Computed values

According to r2SCAN, CsPuO4 in P21/c has an average electron effective mass of 3.50 m₀. According to r2SCAN+U, InAlCr2O6 in No. 146 has an average electron effective mass of 2.30 m₀.